Computed values

InHI2⁻(g) → InI2⁻(g) + H(g) by ωB97M-V//ωB97X-D3(BJ) (remark: not checked against measurements) → 0 K dissociation energy 1.29 eV
gas-phase dissociation MoO(NMe2)2⁻ → Mo(NMe2)2 + O⁻ by ωB97M-V//ωB97X-D3(BJ) (remark: not checked against measurements) → 0 K dissociation energy 5.98 eV